Ti4Ta2NbMoC8 (space group Pm)
functional: PET-OMAD-S (machine-learned potential)
bulk modulus: 264 GPa

ZrSn3S8 (space group C2/m)
functional: SevenNet-l3i5+D3(BJ) (machine-learned potential)
bulk modulus: 39 GPa

Al3In3SbAs4P (space group Cm)
functional: r²SCAN
bulk modulus: 65 GPa

akimotoite (MgSiO3) (space group R-3)
functional: GGA-PBE
bulk modulus: 191 GPa
experiment: bulk modulus = 212 GPa (ilmenite, 300 K)

Ti2CuAl (space group Pmmm)
functional: SevenNet-l3i5 (machine-learned potential)
bulk modulus: 121 GPa

B2GaAl2P5 (space group R3m)
functional: PET-MAD-S 1.6 (machine-learned potential)
bulk modulus: 100 GPa

Sr4Al3GaGe4 (space group P-6m2)
functional: SevenNet-l3i5 (machine-learned potential)
bulk modulus: 43 GPa

Hg3Zn3Se3TeS2 (space group P31m)
functional: PET-OMAD-S (machine-learned potential)
bulk modulus: 55 GPa

BaSrF4 (space group R-3m)
functional: GGA-PBE
bulk modulus: 59 GPa

Zn3Cd2S4Te (space group Imm2)
functional: PET-OMat-S (machine-learned potential)
bulk modulus: 56 GPa

Mg4Zn3CdTe8 (space group R3m)
functional: GGA-PBEsol
bulk modulus: 41 GPa

IrCuAl4 (space group R-3m)
functional: PET-OMAD-S (machine-learned potential)
bulk modulus: 108 GPa

HfTiZr2Si4O16 (space group C2)
functional: MACE-MPA-0 (machine-learned potential)
bulk modulus: 209 GPa

Pt4GeSi (space group C2/m)
functional: PET-OMAD-S (machine-learned potential)
bulk modulus: 203 GPa

GeSn3Si2N8 (space group Pm)
functional: PET-OMat-S (machine-learned potential)
bulk modulus: 144 GPa

ScInO3 (space group R-3)
functional: MACE-MPA-0 (machine-learned potential)
bulk modulus: 162 GPa